LAK on r2SCAN geometries run on InGaZnO4 (amorphous, low density, 4.75 g/cm³), Ga atom (bonded to 4 O; 1.97 Å from the defect) at an O vacancy (charge 0; the missing O was bonded to 2 In, 1 Ga and 1 Zn; nearest metals Ga at 2.0 Å, Zn at 2.5 Å, In at 2.6 Å, In at 2.9 Å and Zn at 3.3 Å) (remark: such values missed their lab check; a learned potential made the glass) finished: quadrupole coupling C_Q of ⁷¹Ga = 20.8 MHz